ωB97M-V/SMD//B3LYP-D4 run on aqueous cleavage of the Hf-O bond of Hf(OH)3-OTi(OH)3 (a cluster model of doped or mixed HfO2) by H3PO4, 3 additional explicit water molecules, 1 M etchant, pathway in which the metal first binds the incoming group (remark: this method missed its lab check; the metal has fewer neighbors than in many solids, so may react far more easily than its film; the metal may hold too few waters; ωB97M-V's barriers on metals are below measured ones; forms with a further bridge, which can be much lower, were left out) finished: overall free-energy barrier ΔG‡ (25 °C, largest climb from the reactants or any earlier minimum) = 85.9 kJ/mol, log10 of the pseudo-first-order Eyring rate constant per bond in s⁻¹ at 25 °C and 1 mol/L etchant = -2.3
ωB97M-V/SMD//B3LYP-D4 run on the aqueous cleavage of the Si-Si bond of SiH2(OH)-SiH2CH3 (a cluster model of carbon-doped silicon) by OH⁻, 3 further explicit waters, etchant at 1 mol/L, an alternative to the lowest path found, associative path (remark: this method missed its lab check) finished: overall free-energy barrier ΔG‡ (25 °C, largest climb from the reactants or any earlier minimum) = 55.0 kJ/mol
PBE0-D3(BJ)/SMD//B3LYP-D4 run on aqueous cleavage of the Si-B bond of Si(OH)3-BH3⁻ (a cluster model of boron-doped silicon) by OH⁻, 3 further explicit waters, etchant at 1 mol/L, an alternative to the lowest path found, dissociative path (remark: this method missed its lab check; continuum solvation is poor at so high a charge) finished: overall free-energy barrier ΔG‡ (25 °C, largest climb from the reactants or any earlier minimum) = 147.9 kJ/mol
PBE0-D3(BJ)/SMD//B3LYP-D4 run on the aqueous cleavage of the Si-N bond of Si(NH2)2F-NHSiH3 (a cluster model of silicon nitride) by acid hydrolysis with H3O⁺, 4 further explicit waters, etchant at 1 mol/L, associative path (remark: this method missed its lab check; probably overstates the barrier, as another protonated group would leave first; ωB97M-V's Si-N barriers are far below those from measured etch rates) finished: overall free-energy barrier ΔG‡ (25 °C, largest climb from the reactants or any earlier minimum) = 30.2 kJ/mol, log10 of the pseudo-first-order Eyring rate constant per bond in s⁻¹ at 25 °C and 1 mol/L etchant = 7.5
r2SCAN-D4/SMD//B3LYP-D4 run on cleavage of the Si–N bond by aqueous OH⁻ in the Si(NH2)3-NHSi(CH3)3 cluster model of SiCN, extra explicit waters: 3, etchant: 1 M, mechanism: associative (remark: this method missed its lab check; ωB97M-V's Si-N barriers are far below those from measured etch rates) finished: overall free-energy barrier ΔG‡ (25 °C, largest climb from the reactants or any earlier minimum) = 69.5 kJ/mol, log10 of the pseudo-first-order Eyring rate constant per bond in s⁻¹ at 25 °C and 1 mol/L etchant = 0.6
ωB97M-V/SMD//B3LYP-D4 run on Si–O bond cleavage in Si(OH)3-OSiH3 (a cluster model of SiO2) by F⁻ in aqueous solution, extra explicit waters: 3, etchant: 1 M, mechanism: associative (remark: this method missed its lab check) finished: overall free-energy barrier ΔG‡ (25 °C, largest climb from the reactants or any earlier minimum) = 57.1 kJ/mol, log10 of the pseudo-first-order Eyring rate constant per bond in s⁻¹ at 25 °C and 1 mol/L etchant = 2.8, log10 of the dilute-limit bimolecular TST rate constant per bond in M⁻¹ s⁻¹ at 25 °C = 2.8
ωB97M-V/SMD//B3LYP-D4 run on aqueous cleavage of the Si-N bond of Si(OH)2-NH in the ring Si(OH)2NH(SiH2NH) (a cluster model of silicon nitride) by HF with H3O⁺, explicit solvation by 3 extra waters, 1 molar etchant in preassociated form, associative channel (remark: this method missed its lab check; ωB97M-V's Si-N barriers are far below those from measured etch rates) finished: activation free energy at 25 °C (largest rise from the reactants or any earlier minimum, on or off the pathway) = 9.1 kJ/mol, log10 of the per-bond transition state theory rate in s⁻¹ at 25 °C with 1 M preformed etchant complex = 11.2
r2SCAN-D4/SMD//B3LYP-D4 run on low-k OSG Si-O scission by HF with HCl (aqueous, cluster model Si(OSiH3)2(CH3)-OSiH3), microsolvated by 3 additional H2O, c(preassociated etchant) = 1 mol/L, competing associative path, not the lowest path found (remark: this method missed its lab check) finished: overall free-energy barrier ΔG‡ (25 °C, largest climb from the reactants or any earlier minimum) = 81.8 kJ/mol
ωB97M-V/C-PCM//B3LYP-D4 run on the aqueous cleavage of the Si-N bond of Si(NH2)3-NH2 (a cluster model of silicon nitride) by HF with H3PO4, 3 further explicit waters, etchant at 1 mol/L, its parts already together, associative path (remark: this method missed its lab check; ωB97M-V's Si-N barriers are far below those from measured etch rates) finished: activation free energy at 25 °C (largest rise from the reactants or any earlier minimum, on or off the pathway) = 102.8 kJ/mol, log10 of the per-bond transition state theory rate in s⁻¹ at 25 °C with 1 M preformed etchant complex = -5.2
LC-ωPBE-D3(BJ)/SMD//B3LYP-D4 run on Si–N bond cleavage in SiH3–NHSiH3 (cluster model of H-rich nitride or polysilazane) by H3PO4 in aqueous solution, associative alternative to the lowest reaction path identified, at 1 M etchant with 3 more explicit waters (remark: this method missed its lab check; rough, as a constrained structure stands in for a saddle; ωB97M-V's Si-N barriers are far below those from measured etch rates) finished: overall free-energy barrier ΔG‡ (25 °C, largest climb from the reactants or any earlier minimum) = 62.0 kJ/mol
r2SCAN-D4/SMD//B3LYP-D4 run on the aqueous cleavage of the Si-O bond of Si(C2H5)(OH)2-OSiH3 (a cluster model of a low-k film or a silane's monolayer) by HF, 3 further explicit waters, etchant at 1 mol/L, associative path (remark: this method missed its lab check) finished: overall free-energy barrier ΔG‡ (25 °C, largest climb from the reactants or any earlier minimum) = 61.7 kJ/mol, log10 of the pseudo-first-order Eyring rate constant per bond in s⁻¹ at 25 °C and 1 mol/L etchant = 2.0
ωB97M-V/C-PCM//B3LYP-D4 run on the aqueous oxidation of the Si-H bond of Si(GeH3)F2-H (a cluster model of SiGe) by H2O2, 3 further explicit waters, etchant at 1 mol/L, multistep oxidation (remark: this method missed its lab check; probably too high, as this functional overestimates saddles with a long O-O bond) finished: overall free-energy barrier ΔG‡ (25 °C, largest climb from the reactants or any earlier minimum) = 102.9 kJ/mol, log10 of the pseudo-first-order Eyring rate constant per bond in s⁻¹ at 25 °C and 1 mol/L etchant = -5.2
PBE0-D3(BJ)/SMD//B3LYP-D4 run on the aqueous cleavage of the Si-As bond of Si(OH)3-AsH2 (a cluster model of arsenic-doped silicon) by F⁻, 3 further explicit waters, etchant at 1 mol/L, associative path (remark: this method missed its lab check) finished: overall free-energy barrier ΔG‡ (25 °C, largest climb from the reactants or any earlier minimum) = 45.9 kJ/mol, log10 of the pseudo-first-order Eyring rate constant per bond in s⁻¹ at 25 °C and 1 mol/L etchant = 4.8
PBE0-D3(BJ)/SMD//B3LYP-D4 run on the aqueous cleavage of the Si-O bond of Si(NH2)(OH)2-OSiH3 (a cluster model of silicon oxynitride) by H3PO4, 3 further explicit waters, etchant at 1 mol/L, associative path (remark: this method missed its lab check; probably overstates the barrier, as another protonated group would leave first) finished: overall free-energy barrier ΔG‡ (25 °C, largest climb from the reactants or any earlier minimum) = 67.6 kJ/mol, log10 of the pseudo-first-order Eyring rate constant per bond in s⁻¹ at 25 °C and 1 mol/L etchant = 0.9
LC-ωPBE-D3(BJ)/SMD//B3LYP-D4 run on the aqueous oxidation of the Ge-Si bond of GeH(SiH3)F-SiH3 (a cluster model of SiGe) by HO2⁻, 3 further explicit waters, etchant at 1 mol/L, multistep oxidation (remark: this method missed its lab check; ωB97M-V's barriers for Ge and SiGe are far above those from measured etch rates) finished: activation free energy at 25 °C (largest rise from the reactants or any earlier minimum, on or off the pathway) = 70.5 kJ/mol, log10 of the pseudo-first-order Eyring rate constant per bond in s⁻¹ at 25 °C and 1 mol/L etchant = 0.4
ωB97M-V/SMD//B3LYP-D4 run on Si-Ge bond oxidation by H2O2(aq) (SiGe under native oxide, cluster model Si(OSiH3)(GeH3)2-GeH3), reactants plus 3 explicit H2O, etchant conc. 1 M, multistep oxidative route (remark: this method missed its lab check; ωB97M-V's barriers for Ge and SiGe are far above those from measured etch rates) finished: overall free-energy barrier ΔG‡ (25 °C, largest climb from the reactants or any earlier minimum) = 103.6 kJ/mol, log10 of the pseudo-first-order Eyring rate constant per bond in s⁻¹ at 25 °C and 1 mol/L etchant = -5.3, log10 of the dilute-limit bimolecular TST rate constant per bond in M⁻¹ s⁻¹ at 25 °C = -5.3
ωB97M-V/SMD//B3LYP-D4 run on aqueous-phase peracetic acid oxidation of the Si-Sn bond in a SiH3-SnH3 cluster representing SiGeSn, concerted oxidation with 3 additional explicit waters, etchant concentration 1 mol L⁻¹ (remark: this method missed its lab check) finished: overall free-energy barrier ΔG‡ (25 °C, largest climb from the reactants or any earlier minimum) = 107.1 kJ/mol, log10 of the pseudo-first-order Eyring rate constant per bond in s⁻¹ at 25 °C and 1 mol/L etchant = -6.0, log10 of the dilute-limit bimolecular TST rate constant per bond in M⁻¹ s⁻¹ at 25 °C = -6.0
r2SCAN-D4/SMD//B3LYP-D4 run on reaction in which HBr cleaves the Ti–N bond of Ti(OH)3-NHTi(OH)3, a model fragment of an oxidised titanium nitride surface, in an aqueous medium, 3 additional explicit water molecules, 1 M preassociated etchant, incoming ligand binds to the metal first (remark: this method missed its lab check; the metal has fewer neighbors than in many solids, so may react far more easily than its film; the metal may hold too few waters; ωB97M-V's barriers on metals are below measured ones; forms with a further bridge, which can be much lower, were left out) finished: overall free-energy barrier ΔG‡ (25 °C, largest climb from the reactants or any earlier minimum) = 38.1 kJ/mol, log10 of the per-bond transition state theory rate in s⁻¹ at 25 °C with 1 M preformed etchant complex = 6.1
PBE0-D3(BJ)/SMD//B3LYP-D4 run on the aqueous cleavage of the Si-O bond of SiH(OSiH3)2-OSiH3 (a cluster model of hydrogen silsesquioxane) by OH⁻, 3 further explicit waters, etchant at 1 mol/L, associative path (remark: this method missed its lab check) finished: overall free-energy barrier ΔG‡ (25 °C, largest climb from the reactants or any earlier minimum) = 44.3 kJ/mol, log10 of the pseudo-first-order Eyring rate constant per bond in s⁻¹ at 25 °C and 1 mol/L etchant = 5.0
LC-ωPBE-D3(BJ)/SMD//B3LYP-D4 run on attack of aqueous HF2⁻ on the SiGe cluster model Ge(SiH3)2(OH)-GeH3 with cleavage of the Ge–Ge bond, microsolvated by 3 additional H2O, c(etchant) = 1 mol/L, direct path without an adduct (remark: this method missed its lab check; ωB97M-V's barriers for Ge and SiGe are far above those from measured etch rates) finished: overall free-energy barrier ΔG‡ (25 °C, largest climb from the reactants or any earlier minimum) = 156.8 kJ/mol, log10 of the pseudo-first-order Eyring rate constant per bond in s⁻¹ at 25 °C and 1 mol/L etchant = -14.7
PBE0-D3(BJ)/SMD//B3LYP-D4 run on hydrolytic cleavage of the zirconium–oxygen bond of the ZrO2 model compound ZrF3-OZr(OH)3 by H2O in an aqueous medium, extra explicit H2O: 3, medium: pure water, reaction: hydrolysis (remark: this method missed its lab check; the metal has fewer neighbors than in many solids, so may react far more easily than its film; the metal may hold too few waters; ωB97M-V's barriers on metals are below measured ones; forms with a further bridge, which can be much lower, were left out) finished: overall free-energy barrier ΔG‡ (25 °C, largest climb from the reactants or any earlier minimum) = 48.1 kJ/mol, log10 of the Eyring rate constant per bond (s⁻¹) in pure water at 25 °C = 4.4
r2SCAN-D4/SMD//B3LYP-D4 run on the aqueous cleavage of the Si-O bond of SiF3-OSO2OH (a cluster model of SiO2 in sulfuric acid) by acid hydrolysis with H3O⁺, 3 further explicit waters, etchant at 1 mol/L, associative path (remark: this method missed its lab check; a lower path may exist; probably too high, as the hydronium must stay beside the bond) finished: overall free-energy barrier ΔG‡ (25 °C, largest climb from the reactants or any earlier minimum) = 27.2 kJ/mol, log10 of the pseudo-first-order Eyring rate constant per bond in s⁻¹ at 25 °C and 1 mol/L etchant = 8.0
ωB97M-V/C-PCM//B3LYP-D4 run on aqueous cleavage of the Si-H bond of Si(OSiH3)(SiH3)(OH)-H (a cluster model of silicon with oxygen) by HF, associative alternative to the lowest reaction path identified, at 1 M etchant with 3 more explicit waters (remark: this method missed its lab check) finished: overall free-energy barrier ΔG‡ (25 °C, largest climb from the reactants or any earlier minimum) = 74.2 kJ/mol
ωB97M-V/C-PCM//B3LYP-D4 run on the aqueous cleavage of the Y-O bond of Y(OH)F(H2O)-OY(OH)2(H2O) (a cluster model of Y2O3) by H3PO4, 3 further explicit waters, etchant at 1 mol/L, a path on which the metal first binds the new group (remark: this method missed its lab check; the vibrations don't confirm a saddle; the metal has fewer neighbors than in many solids, so may react far more easily than its film; the metal may hold too few waters; ωB97M-V's barriers on metals are below measured ones; forms with a further bridge, which can be much lower, were left out) finished: overall free-energy barrier ΔG‡ (25 °C, largest climb from the reactants or any earlier minimum) = 21.6 kJ/mol, log10 of the pseudo-first-order Eyring rate constant per bond in s⁻¹ at 25 °C and 1 mol/L etchant = 9.0